DFT results

Task: estimate the r²SCAN+rVV10 result for Li3AlS3 (lithium aluminum sulfide) in C2/c, no. 15.
Answer: D_calc 1.92 g/cc, formation energy with respect to competing phases 11 meV atom⁻¹ and atomisation energy per atom 4.02 eV/atom